Calculated properties

centrosymmetric orthorhombic (Pbcn) Hf0.5Zr0.5O2 with Ba dopants on 6.25% and Ta dopants on 12.5% of the metal sites, stress-free, one quasi-random Hf13Zr13Ta4Ba2O64 cell; HSE06 on r2SCAN+rVV10 geometries (remark: not checked against measurements); energy relative to the polar orthorhombic Pca2_1 phase -48.0 meV per formula unit